C15 NbCr2 (Fd-3m) was studied in revTPSS, where its spin moment of niobium equals 0.00 Bohr magnetons and its spin moment of chromium equals 0.00 Bohr magnetons.
C14 NbMn₂ was studied in PBEsol, where its spin moment of niobium equals 0.00 Bohr magnetons and its spin moment of manganese equals 0.32 Bohr magnetons.
Within r2SCAN+D4, A15 Nb3Al (Pm-3n) is found to have a spin moment of niobium of 0.00 Bohr magnetons.
cubic niobium iron antimonide (F4̄3m, no. 216) was studied in PBE, where its spin moment of niobium equals 0.00 Bohr magnetons and its spin moment of iron equals 0.00 Bohr magnetons.
Within r²SCAN, hexagonal Nb-Co compound NbCo₃ (P6₃mc, no. 186) is found to have a spin moment of niobium of 0.32 Bohr magnetons and a spin moment of cobalt of 1.83 Bohr magnetons.
A15 Nb₃Au was studied in r²SCAN, where its spin moment of niobium equals 0.14 Bohr magnetons.